Computed values

We ran r2SCAN on a (01-12) slab of Rh3Y2Ge (R-3m, rhombohedral) (outermost layer Y, subsurface 2 Rh) and found that its work function Φ is 3.1 eV.

When a (0001) slab of Co4Fe3Ge2 (P-3m1, trigonal) (outermost layer a half layer of Ge, subsurface Co and Fe) is calculated with r2SCAN, the work function Φ is 4.7 eV.

We ran r2SCAN on the (110) surface of Co2TiGa (Fm-3m) (ending in Co2TiGa over Co2TiGa) and found that its work function Φ is 4.5 eV.

When a (01-120) slab of Ga4CdSb4S (R3m, rhombohedral) (outermost layer a half layer of CdS, subsurface Ga4Sb4) is calculated with r2SCAN+rVV10, the work function Φ is 4.5 eV.

When a (010) slab of CrB-type CoTh (outermost layer Th, subsurface Co) is calculated with r2SCAN, the work function Φ is 2.7 eV.

We ran r2SCAN on a (010) slab of W5Nb (Cmmm, orthorhombic) (outermost layer 2 W, subsurface 2 W) and found that its work function Φ is 4.1 eV.

We ran r2SCAN on a (102) slab of NiMn2VP2 (Pmc21, orthorhombic) (outermost layer P, subsurface Mn) and found that its work function Φ is 4.4 eV.

When a (103) slab of ZrYAs (I4/mmm, tetragonal) (outermost layer Zr, subsurface As) is calculated with r2SCAN, the work function Φ is 3.4 eV.

We ran r2SCAN on a (01-12) slab of NiCo3Y2 (R-3m, rhombohedral) (outermost layer a half layer of Y, subsurface 2 Co) and found that its work function Φ is 3.2 eV.

We ran r2SCAN on a (011) slab of In2Ir (Fddd, orthorhombic) (outermost layer In, subsurface Ir) and found that its work function Φ is 4.3 eV.

We ran r2SCAN on the (101) surface of BaAl2Ge2 (I4/mmm) (ending in half a plane of Ba over Al) and found that its work function Φ is 2.5 eV.

When the (021) surface of EuAuIn2 (Cmcm) (ending in Eu over In) is calculated with r2SCAN, the work function Φ is 3.4 eV.

When a (001) slab of orthorhombic W2C (outermost layer a half layer of W, subsurface W) is calculated with r2SCAN, the work function Φ is 4.5 eV. Experimentally, W2C (phase not stated) has a work function of 3.85 eV (polycrystal, carburised W wire, phase presumed W2C, Richardson constant A = 0.35 A/cm2/K2, thermionic emission).

We ran r2SCAN on the (20-1) surface of Ce4Tm11S22 (C2/m) (ending in 2 S (out of CeS3) over Tm) and found that its work function Φ is 5.3 eV.

We ran r2SCAN on a (112) slab of PtEuAs (I41md, tetragonal) (outermost layer As, subsurface Eu) and found that its work function Φ is 3.9 eV.

When a (010) slab of Sc6SiTe5 (C2/m, monoclinic) (outermost layer Te, subsurface Te and 2 Sc) is calculated with r2SCAN, the work function Φ is 3.4 eV.

We ran r2SCAN on a (10-11) slab of Ir2YBa3O9 (P63/mmc, hexagonal) (outermost layer Ba2O6, subsurface Ir) and found that its work function Φ is 3.8 eV.

When the (10-10) surface of Nb3Se4 (P63/m) (ending in Nb over Se) is calculated with r2SCAN, the work function Φ is 3.6 eV.

We ran r2SCAN+rVV10 on a (010) slab of Sn2CuSb3 (Cc, monoclinic) (outermost layer Sb, subsurface CuSnSb) and found that its work function Φ is 4.6 eV.

When the (100) surface of RuIn3 (P42/mnm) (ending in half a plane of In over RuIn2) is calculated with r2SCAN, the work function Φ is 4.1 eV.

When a (111) slab of cubic perovskite NbBaO3 (outermost layer Nb, subsurface BaO3) is calculated with r2SCAN, the work function Φ is 4.0 eV.

When a (011) slab of SnNi2Y2 (Immm, orthorhombic) (outermost layer a half layer of Sn, subsurface YNi) is calculated with r2SCAN, the work function Φ is 4.2 eV.

We ran r2SCAN+rVV10 on the (001) surface of La6Ir2TeSe3 (C2/m) (ending in half a plane of Te over La) and found that its work function Φ is 3.6 eV.

When a (11-20) slab of TlPdEr (P-62m, hexagonal) (outermost layer Pd (out of 3 Pd), subsurface 2 Tl) is calculated with r2SCAN, the work function Φ is 4.3 eV.